Calculated properties

Task: estimate the r²SCAN+rVV10 result for a Pbcn ZrO2 (111) slab in vacuum (5 cation layers) (Miller indices referred to a 5.0 × 5.6 × 5.2 Å cell, 1 HF adsorbed per 48 Å² surface cell on each side) (remark: not checked against measurements; the Pbcn crystal isn't quite a minimum; it may have no barrier to the lower form; only metastable).
Answer: avg. bond length (cation layer no. 1 from the surface, top/bottom avg.) 2.069 angstrom, avg. bond length (cation layer no. 2 from the surface, top/bottom avg.) 2.097 angstrom and avg. bond length (cation layer no. 3 from the surface, top/bottom avg.) 2.096 angstrom

Q: What does r²SCAN+rVV10 give for a free-standing (011) film of 5 cation layers cut from antipolar orthorhombic (Pbca) HfO2 (indexed on a 10.0 × 5.2 × 5.0 Å cell, bare) (remark: not checked against measurements; it may have no barrier to the lower form; only metastable)?
A: The avg. bond length (cation layer no. 1 from the surface, top/bottom avg.) is 2.061 angstrom, the avg. bond length (cation layer no. 2 from the surface, top/bottom avg.) is 2.134 angstrom and the avg. bond length (cation layer no. 3 from the surface, top/bottom avg.) is 2.151 angstrom.

Task: estimate the r²SCAN+rVV10 result for a free-standing (010) film of 6 cation layers cut from monoclinic (P21/c) Hf0.5Zr0.5O2 (Hf and Zr in alternate planes, with 1 × (3 O replaced by 2 N) on each face per 27 Å² cell) (remark: not checked against measurements).
Answer: avg. bond length (cation layer no. 1 from the higher-vacuum-level surface) 2.062 angstrom, avg. bond length (cation layer no. 2 from the higher-vacuum-level surface) 2.142 angstrom, avg. bond length (cation layer no. 3 from the higher-vacuum-level surface) 2.133 angstrom, avg. bond length (cation layer no. 4 from the higher-vacuum-level surface) 2.135 angstrom, avg. bond length (cation layer no. 5 from the higher-vacuum-level surface) 2.178 angstrom and avg. bond length (cation layer no. 6 from the higher-vacuum-level surface) 2.046 angstrom

Q: What does r²SCAN+rVV10 give for a free-standing (11-20) film of 5 cation layers cut from wurtzite (P63mc) AlN (bare) (remark: not checked against measurements)?
A: The avg. bond length (cation layer no. 1 from the surface, top/bottom avg.) is 1.807 angstrom, the avg. bond length (cation layer no. 2 from the surface, top/bottom avg.) is 1.883 angstrom and the avg. bond length (cation layer no. 3 from the surface, top/bottom avg.) is 1.899 angstrom.

Task: estimate the r²SCAN+rVV10 result for a freestanding corundum-type Ga2O3 (α phase, R-3c) nanosheet with (01-12) faces and a thickness of 4 cation layers (clean slab, indexed to a 5.0 × 5.0 × 13.4 Å bulk cell) (remark: not checked against measurements).
Answer: avg. bond length (cation layer no. 1 from the surface, top/bottom avg.) 1.942 angstrom and avg. bond length (cation layer no. 2 from the surface, top/bottom avg.) 1.985 angstrom